DFT results

| Formula | Space group | Case | experimental value | Method | Electron affinity [eV] |
|---|---|---|---|---|---|
| KPdPS4 | P42/mnm | (102) surface, ending in half a plane of P over S, from the bulk band edges | - | r2SCAN+rVV10 | 3.85 |
| Sn$_2$S$_3$ | P2$_1$/m | (100) face, S-terminated, with Sn (out of SnS) and SnS beneath, from the bulk band edges | Sn2S3 (Pnma): electron affinity 3.56 eV (single crystal, 300 K, XPS and IPES) | r2SCAN+rVV10 | 4.71 |
| Ba3CdTa2O9 | P-3m1 | (0001) surface, ending in half a plane of Cd over Ba, from the bulk band edges | - | DFT-HSE06 | -0.38 |
| YAl$_3$Cl$_{12}$ | P3$_1$12 | (10$\bar{1}$2) face, Cl-terminated, with 2 Cl beneath, from the bulk band edges | - | r2SCAN+rVV10 | 3.85 |